DFT results

Experimentally, AlAs (F-43m) has an ionisation energy of 6 eV. Within HSE, the (110) surface of zinc-blende AlAs in F-43m (8.0 Å film) is found to have an ionisation energy of 5.85 eV.
SiGe3N4O2 in P1 was studied in RPBE (remark: doubtful), where its directional harmonic mean hole mass ⟨1/mh*⟩⁻¹ equals 2.333 m₀.